DFT results

TiWCSi in R3m, no. 160, biaxial ε_∥ = +2.4%, (0001) plane
functional: MGGAC
DOS within ~0.2 eV of E_F: 0.549 states/eV per atom
mean Fermi speed: 3.560 10⁵ m/s

Mo3PtB4 in Pmmm, no. 47, uniaxial [100] strain of +1.5%
functional: rSCAN
DOS within ~0.2 eV of E_F: 0.455 states/eV per atom

Ge3Si2C in P3m1, no. 156
functional: GFN1-xTB (tight binding)
DOS within ~0.2 eV of E_F: 0.065 states/eV per atom
c11: 67.47 GPa
c12: 113.1 GPa
c13: 48.24 GPa
c33: 191.5 GPa
c44: 24.41 GPa

VIrSi in P-62m, no. 189
functional: r²SCAN
DOS within ~0.2 eV of E_F: 0.366 states/eV per atom
spin polarization near E_F: 2.54 %
largest atomic spin magnetic moment: 1.633 Bohr magnetons

CsCl-type RuGa
functional: optB88-vdW
DOS within ~0.2 eV of E_F: 0.959 states/eV per atom
mean Fermi speed: 4.599 10⁵ m/s

ZrTaS2Te2 in P3m1, no. 156, ε = -3.6% along [1-100], all other strain components zero
functional: WC
DOS within ~0.2 eV of E_F: 0.576 states/eV per atom

Mg4IrPtAl2 in P-6m2, no. 187, under 6 GPa pressure
functional: LDA
DOS within ~0.2 eV of E_F: 0.438 states/eV per atom

Ge2Te3 in P-31m, no. 162
functional: r²SCAN+rVV10
DOS within ~0.2 eV of E_F: 0.363 states/eV per atom